According to r²SCAN+rVV10, the ligand transfer Cl* + H(Me2amd) → Me2amd* + HCl (Me2amd = N,N'-dimethylacetamidinate), which hands Me2amd to the added Co atom (originally bonded to 4 Cl) on CoCl2(10-14) with a single CoCl2 unit added (cell area 1.49 nm²) (remark: this method missed its lab check on barriers) has an activation energy from the adsorbed state of 1.67 eV, an apparent activation barrier relative to the separated reactants of -0.63 eV, an Ea,rev (from the adsorbed products) of 0.45 eV and a largest cumulative energy rise from any state to a later one on the reaction and desorption pathway of 1.80 eV.